r2SCAN predicts that rhombohedral barium monofluoride (space group No. 166) has a real part of the dielectric function at 633 nm of -4.1 and an optical dielectric constant (imaginary part, 633 nm) of 6.6. r2SCAN predicts that orthorhombic Ga4Cu2YCa (space group No. 38) has a real part of the dielectric function at 633 nm of -2.1 and an optical dielectric constant (imaginary part, 633 nm) of 26. r2SCAN predicts that monoclinic InPd3Sb2 (space group No. 11) has a real part of the dielectric function at 633 nm of -7.9 and an optical dielectric constant (imaginary part, 633 nm) of 23. r2SCAN predicts that orthorhombic Zn5IrLa2 (space group No. 63) has a real part of the dielectric function at 633 nm of -8.5 and an optical dielectric constant (imaginary part, 633 nm) of 17. r2SCAN gives tetragonal ZnPt3La2P4 (space group No. 115) a real part of the dielectric function at 633 nm of 4.3 and an optical dielectric constant (imaginary part, 633 nm) of 14. r2SCAN predicts that tetragonal Sn8AlLa2 (space group No. 123) has a real part of the dielectric function at 633 nm of -19 and an optical dielectric constant (imaginary part, 633 nm) of 21. r2SCAN gives monoclinic Bi5Sb2O12 (space group No. 12) a real part of the dielectric function at 633 nm of 4.3 and an optical dielectric constant (imaginary part, 633 nm) of 1.8. r2SCAN+rVV10 predicts that NdPdScTe3 (space group P21/m) has a real part of the dielectric function at 633 nm of 15 and an optical dielectric constant (imaginary part, 633 nm) of 15. r2SCAN predicts that cubic AuAgMg2 (space group No. 225) has a real part of the dielectric function at 633 nm of -16 and an optical dielectric constant (imaginary part, 633 nm) of 24. r2SCAN predicts that rhombohedral TaCaAs2 (space group No. 166) has a real part of the dielectric function at 633 nm of 2.7 and an optical dielectric constant (imaginary part, 633 nm) of 6.8. r2SCAN predicts that tetragonal CuPdEuP2 (space group No. 119) has a real part of the dielectric function at 633 nm of 0.05 and an optical dielectric constant (imaginary part, 633 nm) of 15. r2SCAN predicts that cubic Zn8Cu5 (space group No. 217) has a real part of the dielectric function at 633 nm of -17 and an optical dielectric constant (imaginary part, 633 nm) of 25. r2SCAN predicts that monoclinic AuNb2Ta8 (space group No. 12) has a real part of the dielectric function at 633 nm of -8.4 and an optical dielectric constant (imaginary part, 633 nm) of 20. r2SCAN predicts that SrPd2Al9 (space group P6/mmm) has a real part of the dielectric function at 633 nm of 1.5 and an optical dielectric constant (imaginary part, 633 nm) of 43. r2SCAN gives tetragonal GaZn3La (space group No. 107) a real part of the dielectric function at 633 nm of 2.2 and an optical dielectric constant (imaginary part, 633 nm) of 20. r2SCAN predicts that CrB-type PtNd has a real part of the dielectric function at 633 nm of 7.6 and an optical dielectric constant (imaginary part, 633 nm) of 13. r2SCAN gives orthorhombic TmAsSe (space group No. 62) a real part of the dielectric function at 633 nm of 0.85 and an optical dielectric constant (imaginary part, 633 nm) of 14. r2SCAN gives monoclinic Ga2La3Ge4 (space group No. 12) a real part of the dielectric function at 633 nm of 1.5 and an optical dielectric constant (imaginary part, 633 nm) of 18. r2SCAN gives rhombohedral PtIrRh2La6 (space group No. 146) a real part of the dielectric function at 633 nm of 1.2 and an optical dielectric constant (imaginary part, 633 nm) of 14. r2SCAN predicts that Ag7Zn5In (space group Imm2) has a real part of the dielectric function at 633 nm of -25 and an optical dielectric constant (imaginary part, 633 nm) of 21. r2SCAN gives tetragonal Ga2AgCa5 (space group No. 140) a real part of the dielectric function at 633 nm of -10 and an optical dielectric constant (imaginary part, 633 nm) of 14. r2SCAN predicts that Cu2GaAl (space group Pmmn) has a real part of the dielectric function at 633 nm of -7.6 and an optical dielectric constant (imaginary part, 633 nm) of 45. r2SCAN gives orthorhombic IrScSi2 (space group No. 62) a real part of the dielectric function at 633 nm of 18 and an optical dielectric constant (imaginary part, 633 nm) of 16. r2SCAN predicts that orthorhombic PtSr2Ge3 (space group No. 25) has a real part of the dielectric function at 633 nm of 3.7 and an optical dielectric constant (imaginary part, 633 nm) of 18.